Calculated properties

Compound & Space group & System & Theory & Remark & Result \\
\hline
α-cristobalite SiO$_2$(101) surface with 4.9 single silanol groups per nm² & - & band of the bend of OH bonded to Si (mixed with the motion of the slab's own bonds; the higher in wavenumber of 2 such; one mode per cell) at the reacting site before the step O-H* + Si(nPr)Cl3 → O-SiCl3* + C3H8, 1.6 nm² cell & r2SCAN+rVV10 & such values missed their lab check in r2SCAN+rVV10 & wave number (harmonic) 981 cm^-1 \\
Si(100)-(2×1) with coadsorbed OH and H (one pair per dimer, all OH along one edge of the dimer row) & - & band of the bend of OH bonded to Si (one mode per cell) at the reacting site after the step O-H* + MoO2Cl2 → O-MoO2Cl* + HCl, 1.2 nm² cell & rev-vdW-DF2 & the product may have lower forms & wave number (harmonic) 845 cm^-1 \\
beta-Si$_3$N$_4$ & - & nitrogen monovacancy paired with substitutional carbon on the silicon site, charge +1, Cs symmetry, local vibrational mode: the highest of 2, mainly a stretch of N-C & RPBE at r2SCAN's lattice & - & wave number within the harmonic approximation 1287 cm^-1 \\
monoclinic HfO$_2$ & - & substitutional silicon on the hafnium site paired with substitutional indium on the hafnium site, charge -1, C1 symmetry, local vibrational mode: the highest of 2, mainly a stretch of O-Si & RPBE at r2SCAN's lattice & its lab check passed, but had no case like this & wave number within the harmonic approximation 948 cm^-1 \\
wurtzite GaN & P63mc & Si on Ga's site next to interstitial H, charge 0, Cs symmetry, local vibrational mode: the 2nd highest of 11 & RPBE at r2SCAN's lattice & - & wave number within the harmonic approximation 1433 cm^-1 \\